Calculated properties

crystal; system; functional; remark; oxygen-17 quadrupolar coupling C_Q [MHz]
amorphous InGaZnO4; "O atom (bonded to 1 In, 1 Ga and 2 Zn; 3.15 Å from the defect) at an O vacancy (charge 0; the missing O was bonded to 1 In, 1 Ga and 1 Zn; nearest metals In at 1.4 Å, Ga at 1.6 Å, Zn at 2.3 Å, Zn at 2.8 Å and Zn at 3.0 Å)"; LAK on r2SCAN geometries; "such values missed their lab check; a learned potential made the glass; the sign means little, as η is near 1"; -3.86